Sn3GeSSe7 in #8 by HSE06+D3 → theoretical Eg^dir 1.309 eV
Cr6Rh5Pt in Immm, (001) surface, 5.6 Å film by DFT (LDA) (remark: doubtful) → N(E) within ~0.2 eV of EF 1.610 states/eV per atom, spin polarization around the Fermi energy 0.68 %